| Crystal | Space group | Case | Functional | Remark | Result |
|---|---|---|---|---|---|
| SnSiGe2 | Pm, no. 6 | biaxially strained by +1.5% in the (100) plane, cell otherwise fixed | SevenNet-0 (machine-learned potential) | - | strain-induced change in total energy 3.833 meV/atom; mean biaxial stress (tension positive) 1.556 GPa |
| MnFeNi | Cm | +1.5% uniaxial strain along [010], other dimensions held | SevenNet-0 (machine-learned potential) | - | strain-induced change in total energy 3.473 meV/atom; uniaxial normal stress (compression negative) 6.561 GPa |
| Ag5CuSn2 | Pmm2 | -1% biaxial strain in the (010) plane | DFT-PBE | doubtful | strain-induced change in total energy 1.387 meV/atom |
| Cs4SeS4 | P-43m | +3% biaxial strain in the (111) plane | PBEsol+D3(BJ) | - | strain-induced change in total energy 4.745 meV/atom; mean biaxial stress (tension positive) 0.677 GPa |
| L12 PdCu3 | Pm-3m, no. 221 | (001)-plane biaxial strain: -2% | MEAM (force field) | - | strain-induced change in total energy 4.479 meV/atom; mean biaxial stress (tension positive) -3.116 GPa |
| Y2LuScO6 | P3m1 | +1.5% biaxial strain in the (0001) plane, other dimensions held | DFT-PBE | doubtful | strain-induced change in total energy 6.402 meV/atom |
| In7AlP3Sb5 | P3m1, no. 156 | (0001)-plane biaxial strain: +2.4% | PET-OMAD-S (machine-learned potential) | - | strain-induced change in total energy 9.329 meV/atom; mean biaxial stress (tension positive) 2.043 GPa |
| K6TaNbSe16 | C2, no. 5 | biaxially strained by +2% in the (001) plane, cell otherwise fixed | DFT-PBE | - | strain-induced change in total energy 2.285 meV/atom; mean biaxial stress (tension positive) 0.592 GPa |
| Hf3Zr2O10 | I4/mmm, no. 139 | biaxially strained by +3% in the (001) plane, cell otherwise fixed | DFT-r2SCAN | - | strain-induced change in total energy 38.64 meV/atom; mean biaxial stress (tension positive) 18.48 GPa |
| IrCo | R-3m, no. 166 | [0001] axis strained by +2.4%, remaining dimensions unchanged | MACE-MPA-0 (machine-learned potential) | - | strain-induced change in total energy 9.813 meV/atom; uniaxial normal stress (compression negative) 9.733 GPa |
| CoNi7Ge4Si4 | Pm, no. 6 | (010)-plane biaxial strain: -2% | SevenNet-0 (machine-learned potential) | - | strain-induced change in total energy 1.976 meV/atom; mean biaxial stress (tension positive) -1.281 GPa |
| HfZr2TiO8 | P-42m, no. 111 | (001)-plane biaxial strain: +1.5% | PET-OMat-S+D3(BJ) (machine-learned potential) | - | strain-induced change in total energy 5.941 meV/atom; mean biaxial stress (tension positive) 5.678 GPa |